First-principles data

Crystal, Space group, Theory, ρ_calc [g/cm3], Decomposition energy ΔEd (compound minus competing phases) [meV per atom], Energy of cohesion [eV per atom], Electronic density of states at the Fermi level N(EF) [per eV per atom]
Ni2ZrSi, P63/mmc, r2SCAN+rVV10, 7.21, 47, 5.92, 0.63
orthorhombic La3Sn5, No. 63, GGA-PBE, 7.11, -1, 4.30, 0.78